Task: estimate the scalar-relativistic MP2 result for the isolated neutral Y–Xe diatomic system (lowest electronic state found, spin-unrestricted) (remark: unlike r2SCAN's).
Answer: net number of unpaired electrons at 1.5 Å 1

Task: estimate the scalar-relativistic CCSD(T) result for the isolated neutral Se–W diatomic system (lowest electronic state found, spin-unrestricted) (remark: unlike r2SCAN's).
Answer: net number of unpaired electrons at 1.3 Å 2, net number of unpaired electrons at 1.4 Å 2, net number of unpaired electrons at 1.5 Å 2, net number of unpaired electrons at 1.6 Å 2 and net number of unpaired electrons at 1.8 Å 2

Task: estimate the scalar-relativistic r²SCAN result for the isolated neutral Mg–Co diatomic system (lowest electronic state found, spin-unrestricted) (remark: spin-contaminated, so the true ground state's may differ).
Answer: net number of unpaired electrons at 1.4 Å 1, net number of unpaired electrons at 1.5 Å 1 and net number of unpaired electrons at 1.6 Å 1

Q: What does scalar-relativistic Hartree-Fock give for the isolated neutral Rh–Lu diatomic system (lowest electronic state found, spin-unrestricted) (remark: unlike r2SCAN's)?
A: The net number of unpaired electrons at 0.8 Å is 0.00.

Task: estimate the scalar-relativistic r²SCAN result for the isolated neutral Al–Ge diatomic system (lowest electronic state found, spin-unrestricted).
Answer: net number of unpaired electrons at 0.5 Å 1, net number of unpaired electrons at 0.6 Å 1, net number of unpaired electrons at 0.7 Å 1, net number of unpaired electrons at 0.8 Å 1, net number of unpaired electrons at 0.9 Å 1 and net number of unpaired electrons at 1 Å 1

Task: estimate the scalar-relativistic r²SCAN result for an isolated pair of neutral Br and W atoms (lowest electronic state found, spin-unrestricted).
Answer: net number of unpaired electrons at 0.35 Å 1, net number of unpaired electrons at 0.4 Å 1, net number of unpaired electrons at 0.45 Å 3, net number of unpaired electrons at 0.5 Å 1, net number of unpaired electrons at 0.6 Å 1 and net number of unpaired electrons at 0.7 Å 1

Task: estimate the scalar-relativistic r²SCAN result for the isolated neutral Pd–Cd diatomic system (lowest electronic state found, spin-unrestricted).
Answer: net number of unpaired electrons at 0.9 Å 0.00, net number of unpaired electrons at 1 Å 4, net number of unpaired electrons at 1.2 Å 2, net number of unpaired electrons at 1.3 Å 0.00, net number of unpaired electrons at 1.4 Å 0.00 and net number of unpaired electrons at 1.5 Å 0.00

Q: What does scalar-relativistic r²SCAN give for the isolated neutral Ar–Zr diatomic system (lowest electronic state found, spin-unrestricted) (remark: spin-contaminated, so the true ground state's may differ)?
A: The net number of unpaired electrons at 1.8 Å is 2 and the net number of unpaired electrons at 2 Å is 2.

Task: estimate the scalar-relativistic MP2 result for the isolated neutral K–V diatomic system (lowest electronic state found, spin-unrestricted) (remark: unlike r2SCAN's).
Answer: net number of unpaired electrons at 0.35 Å 0.00

Task: estimate the scalar-relativistic r²SCAN result for the isolated neutral Xe–Hg diatomic system (lowest electronic state found, spin-unrestricted).
Answer: net number of unpaired electrons at 0.4 Å 4, net number of unpaired electrons at 0.45 Å 4, net number of unpaired electrons at 0.5 Å 2, net number of unpaired electrons at 0.6 Å 4, net number of unpaired electrons at 0.7 Å 2 and net number of unpaired electrons at 0.8 Å 4

Q: What does scalar-relativistic MP2 give for the isolated neutral Cr–Ta diatomic system (lowest electronic state found, spin-unrestricted) (remark: unlike r2SCAN's)?
A: The net number of unpaired electrons at 0.4 Å is 1.

Task: estimate the scalar-relativistic MP2 result for an isolated pair of neutral Mn and As atoms (lowest electronic state found, spin-unrestricted) (remark: unlike r2SCAN's).
Answer: net number of unpaired electrons at 1.3 Å 6, net number of unpaired electrons at 1.4 Å 0.00, net number of unpaired electrons at 1.5 Å 0.00 and net number of unpaired electrons at 1.6 Å 2

Q: What does scalar-relativistic LDA give for an isolated pair of neutral S and Cs atoms (lowest electronic state found, spin-unrestricted) (remark: unlike r2SCAN's)?
A: The net number of unpaired electrons at 0.25 Å is 5 and the net number of unpaired electrons at 0.35 Å is 1.

Q: What does scalar-relativistic r²SCAN give for the isolated neutral Fe–As diatomic system (lowest electronic state found, spin-unrestricted)?
A: The net number of unpaired electrons at 2 Å is 5.

Task: estimate the scalar-relativistic r²SCAN result for an isolated pair of neutral La and Pt atoms (lowest electronic state found, spin-unrestricted).
Answer: net number of unpaired electrons at 1.6 Å 1, net number of unpaired electrons at 1.8 Å 1, net number of unpaired electrons at 2 Å 1 and net number of unpaired electrons at 2.2 Å 1

Q: What does scalar-relativistic MP2 give for the isolated neutral Tc–Ta diatomic system (lowest electronic state found, spin-unrestricted) (remark: less sure, as one determinant describes the pair poorly; unlike r2SCAN's)?
A: The net number of unpaired electrons at 2 Å is 2.

Q: What does scalar-relativistic r²SCAN give for an isolated pair of neutral Na and Bi atoms (lowest electronic state found, spin-unrestricted)?
A: The net number of unpaired electrons at 0.7 Å is 0.00, the net number of unpaired electrons at 0.9 Å is 0.00, the net number of unpaired electrons at 1 Å is 0.00, the net number of unpaired electrons at 1.1 Å is 0.00, the net number of unpaired electrons at 1.2 Å is 0.00 and the net number of unpaired electrons at 1.3 Å is 0.00.

Q: What does scalar-relativistic r²SCAN give for the isolated neutral Al–Ti diatomic system (lowest electronic state found, spin-unrestricted) (remark: spin-contaminated, so the true ground state's may differ)?
A: The net number of unpaired electrons at 1.1 Å is 1.

Q: What does scalar-relativistic r²SCAN give for the isolated neutral Ge–Se diatomic system (lowest electronic state found, spin-unrestricted)?
A: The net number of unpaired electrons at 0.6 Å is 2, the net number of unpaired electrons at 0.7 Å is 0.00, the net number of unpaired electrons at 0.8 Å is 0.00, the net number of unpaired electrons at 0.9 Å is 0.00, the net number of unpaired electrons at 1 Å is 0.00 and the net number of unpaired electrons at 1.1 Å is 0.00.

Task: estimate the scalar-relativistic r²SCAN result for an isolated pair of neutral P and In atoms (lowest electronic state found, spin-unrestricted).
Answer: net number of unpaired electrons at 1.3 Å 0.00, net number of unpaired electrons at 1.4 Å 0.00, net number of unpaired electrons at 1.5 Å 0.00, net number of unpaired electrons at 1.6 Å 0.00, net number of unpaired electrons at 1.8 Å 0.00 and net number of unpaired electrons at 2 Å 2

Q: What does scalar-relativistic r²SCAN give for the isolated neutral Ca–Ag diatomic system (lowest electronic state found, spin-unrestricted)?
A: The net number of unpaired electrons at 2 Å is 1, the net number of unpaired electrons at 2.2 Å is 1 and the net number of unpaired electrons at 2.4 Å is 1.

Task: estimate the scalar-relativistic LDA result for the isolated neutral K–Ga diatomic system (lowest electronic state found, spin-unrestricted) (remark: unlike r2SCAN's).
Answer: net number of unpaired electrons at 0.3 Å 0.00

Task: estimate the scalar-relativistic r²SCAN result for the isolated neutral S–Lu diatomic system (lowest electronic state found, spin-unrestricted) (remark: spin-contaminated, so the true ground state's may differ).
Answer: net number of unpaired electrons at 1.2 Å 1

Task: estimate the scalar-relativistic r²SCAN result for the isolated neutral Cu–Cd diatomic system (lowest electronic state found, spin-unrestricted).
Answer: net number of unpaired electrons at 0.7 Å 1, net number of unpaired electrons at 0.8 Å 3, net number of unpaired electrons at 0.9 Å 3, net number of unpaired electrons at 1 Å 3, net number of unpaired electrons at 1.1 Å 1 and net number of unpaired electrons at 1.2 Å 1